Au₅Pd₃Sn₈ [P-3m1], (0001) biaxial strain, ε = -0.75%
functional: r²SCAN
density of states within about 0.4 eV of the Fermi energy: 0.346 states/eV per atom
strain energy per atom: 1.033 meV per atom
average of the two in-plane principal stresses (tension taken as positive): -1.031 GPa

Ge2STe [Cm]
functional: LAK
calculated direct band gap: 0.649 eV